First-principles data

Formula	Symmetry	Functional	Result
CsBaSb	P63/mmc, #194	HSE06 hybrid DFT	calculated energy band gap 1.01 eV
NaInTi2O6	Pmn21, #31	r2SCAN meta-GGA	volume per atom 10.7 Å3/atom